Q: What does DFT (PBEsol) give for tantalum ruthenium sulfide (TaRuS4) (P21/c, #14)?
A: The formation energy per atom is -0.78 eV per atom.

Task: estimate the DFT (PBEsol) result for iron magnesium oxide (FeMgO2) (C2/m, #12) (remark: not the ground state).
Answer: formation energy per atom -1.81 eV per atom

Q: What does DFT-LDA give for gold strontium tin oxide (Au2SrSnO4) (P-3m1, #164)?
A: The formation energy per atom is -1.24 eV per atom.

Task: estimate the PET-OMAD-S+D3(BJ) (machine-learned potential) result for thiogallate-type Al2CdS4.
Answer: formation energy per atom -1.04 eV per atom

Q: What does DFT (PBE) give for indium gallium aluminum selenide (In2GaAlSe6) (Cm, #8)?
A: The formation energy per atom is -0.63 eV per atom.

Task: estimate the BLYP result for Na2CdSn intermetallic (P63/mmc, #194).
Answer: formation energy per atom -0.28 eV per atom

Q: What does PBE+U give for Fe2MoO4 (Imma)?
A: The formation energy per atom is -1.71 eV per atom.

Task: estimate the PET-MAD-S 1.6 (machine-learned potential) result for molybdenum tantalum silicide (MoTaSi2) (R-3m, #166).
Answer: formation energy per atom 0.11 eV per atom

Q: What does LAK give for SiGe5Sb8 (Pm, #6) (remark: doubtful: it includes the strain energy of another functional's geometry)?
A: The formation energy per atom is 0.35 eV per atom.

Task: estimate the PET-MAD-S 1.6 (machine-learned potential) result for tungsten molybdenum nitride (WMoN2) (P63/mmc, #194).
Answer: formation energy per atom -0.36 eV per atom

Task: estimate the vdW-DF result for NiCu5 (C2/m).
Answer: formation energy per atom 0.01 eV per atom

Q: What does DFT (PBE) give for SnMgSeTe (P3m1)?
A: The formation energy per atom is -0.59 eV per atom.